[HSE06@PBE] Mo4SeTe7 (space group P3m1): theoretical band gap Eg = 0.89 eV